Simulation summary

DFT-PBEsol gives orthorhombic WAg3 (Pmmm, No. 47) a volume of 16.3 Å³ per atom.
DFT-HSE06 predicts that rhombohedral Ti3S (R-3c, No. 167) has a volume of 16.7 Å³ per atom.